Task: estimate the HSE result for the rubidium potassium cadmium hydride RbK₂CdH₅ (space group I4/mcm).
Answer: calculated band gap 4.32 eV

Q: What does r²SCAN give for SrIrIO₆ (space group P312)?
A: The average Bader volume per Sr atom is 17.7 Å³, the average Bader volume per Ir atom is 13.5 Å³, the average Bader volume per I atom is 9.8 Å³ and the average Bader volume per O atom is 14.6 Å³.

Q: What does r²SCAN give for the cesium silver fluoride CsAg₃F₆ (space group P1)?
A: The average volume per atom is 17.0 Å³ per atom.

Task: estimate the r²SCAN result for the nickel palladium antimonide NiPd₂Sb₂ (space group Ibam).
Answer: bandwidth of hyperbolic dispersion 0.00 eV and average imaginary part of the interband relative permittivity (800–2500 nm) 39

Q: What does r2SCAN+rVV10 give for HgU2I6 (space group P-31m)?
A: The size of the spin moment per uranium atom with spin-orbit interaction included is 2.69 μ_B and the net spin moment with SOC is 5.79 μB per formula unit.

Task: estimate the r²SCAN result for the tin niobium fluoride SnNbF₆ (space group C2/m).
Answer: density ρ 3.57 g/cc

Task: estimate the r²SCAN result for intermetallic Y₃Fe₇Cu₂ (space group R3̄m).
Answer: average Bader volume per Y atom 15.1 Å³, average Bader volume per Fe atom 16.1 Å³ and average Bader volume per Cu atom 15.6 Å³

Task: estimate the r2SCAN+rVV10 result for C12H10N2O7S2Zn2 (space group P-1).
Answer: average electron effective mass 9.40 mₑ

Q: What does r²SCAN give for the radium zinc nitride Ra₂ZnN₂ (space group I4/mmm)?
A: The average Bader volume per Ra atom is 30.8 Å³, the average Bader volume per Zn atom is 21.0 Å³ and the average Bader volume per N atom is 19.7 Å³.

Q: What does r²SCAN give for intermetallic La₆IrZn₅ (space group Cmmm)?
A: The imaginary part of the interband dielectric function at 0.5 eV is 72, the imaginary part of the interband dielectric function at 0.75 eV is 46, the imaginary part of the interband dielectric function at 1 eV is 33, the imaginary part of the interband dielectric function at 1.25 eV is 28, the imaginary part of the interband dielectric function at 1.5 eV is 23 and the imaginary part of the interband dielectric function at 2 eV is 23.

Q: What does r²SCAN give for ordered Hf₀.₅Zr₀.₅Ni (space group Amm2)?
A: The 450 nm reflectance is 49 %, the 550 nm reflectance is 53 %, the 633 nm reflectance is 55 % and the 650 nm reflectance is 55 %.

Q: What does r²SCAN give for ScZrPd2Zn2 (space group P-3m1)?
A: The average Bader volume per Sc atom is 11.1 Å³, the average Bader volume per Zr atom is 14.8 Å³, the average Bader volume per Pd atom is 22.2 Å³ and the average Bader volume per Zn atom is 15.4 Å³.

Task: estimate the r2SCAN shifted to the HSE06 gap result for the zirconium vanadium selenide ZrV₂Se₄ (space group Cm).
Answer: long-wavelength index of refraction 3.38, electronic dielectric constant 11.4, 589 nm refractive index 3.57, optical anisotropy Δn in the long-wavelength limit 0.195, 589 nm birefringence 0.732 and photon energy at which the direct absorption coefficient reaches 1 μm⁻¹ 1.20 eV

Q: What does r²SCAN give for intermetallic Ti₂TaSn (space group Cmcm)?
A: The average volume per atom is 17.9 Å³ per atom.

Q: What does r²SCAN give for the yttrium iridium copper silicide Y₂Ir₃CuSi₄ (space group P4̄m2)?
A: The bandwidth of hyperbolic dispersion is 0.00 eV and the average imaginary part of the interband relative permittivity (800–2500 nm) is 45.

Task: estimate the HSE result for C₁₄H₁₀N₂O₆V (space group P1̄).
Answer: largest magnitude of the magnetisation integrated over one V-centred atomic sphere 0.69 μ_B and largest magnitude of the magnetisation integrated over one O-centred atomic sphere 0.11 μ_B